bare NiAl(110), surface Ni atom (bonded to 6 Al and 4 Ni, and to Ga of the adsorbate; 0.2 Å below the adsorbate-free surface's top heavy atom) beside intact adsorbed GaCl3, coverage 1.08 per nm²
functional: PBEsol ΔSCF on r2SCAN+rVV10 geometries
remark: its lab check passed, but had no case like this; at best metastable, as a reacted form is lower
Ni 2p3/2 core-level binding energy relative to E_F (calibrated against one experimental peak): 853.12 eV
Ni 2p3/2 chemical shift referenced to the substrate's own Ni 2p3/2 line: 0.25 eV

the gas-phase reaction Hf(NMe2)3(OEt) → Hf(NMe2)3(OH) + C2H4
functional: PBE0-D3(BJ)
remark: not checked against measurements
298 K reaction enthalpy: 76.4 kJ mol⁻¹
entropy of reaction, ΔS_rxn (T = 298 K, P = 1 bar): 161 J/(mol K)

the second intermediate in the aqueous cleavage of the Si-Si bond of SiF2-Si on an edge of a ten-atom cage cut from silicon and capped with H, as on a (100) face (a cluster model of silicon) by F⁻, 3 further explicit waters, etchant at 1 mol/L, associative path; at this point: with the bond broken and a new group on the center
functional: ωB97M-V/SMD//B3LYP-D4
IAO net charge q(Si) of the central atom: 1.68 e
IAO-derived partial atomic charge on the Si being displaced: -0.38 e
Wiberg bond index (WBI) for the new Si-O bond: 0.42

the gas-phase dissociative electron attachment e⁻ + InMe2(NHtBu) → InMe2⁻ + NHtBu
functional: PBE0-D3(BJ)//ωB97X-D3(BJ)
remark: not checked against measurements
thermochemical onset at 0 K: 1.70 eV